Simulation summary

| crystal | symmetry | case | method | remark | result |
|---|---|---|---|---|---|
| ordered Sr<sub>0.5</sub>Ca<sub>0.5</sub>CrO<sub>4</sub> | No. 119 | (100) surface plane, slab thickness = 11.1 Å | r²SCAN | - | ionization potential 7.6 eV |
| NiAgAl2 | P4/mmm | neutral Ni-on-Ag antisite, 32-atom cell, from the pure elements | r²SCAN | doubtful | defect formation energy -0.6 eV |
| PtS<sub>4</sub>Se<sub>2</sub>Sn<sub>2</sub> | No. 8 | - | r²SCAN+D3(BJ) | - | volume 23 Å³ per atom |
| Ag<sub>4</sub>Ge<sub>2</sub>Sr | No. 10 | neutral interstitial O (O<sub>i</sub>), relative to the pure elements, supercell of 28 atoms | r²SCAN | - | defect formation energy -1.7 eV |
| AlMgY | No. 194 | (10-10) surface plane, slab thickness = 17.4 Å | HSEsol | - | work function 3.6 eV |
| titanium disulphide | - | isolated sheet | GGA-PBEsol | - | work function 5.8 eV |
| CuSb<sub>2</sub>U | No. 129 | - | PBEsol+SOC | - | density of states within about 0.2 eV of the Fermi level 1.563 states/eV per atom; largest spin moment on one atom 1.730 μB; largest orbital moment on one atom, in size 2.471 μB |
| platinum disulphide | No. 186 | isolated sheet, number of layers: 2 | HSE06+D3(BJ) | doubtful | electron affinity 4.6 eV |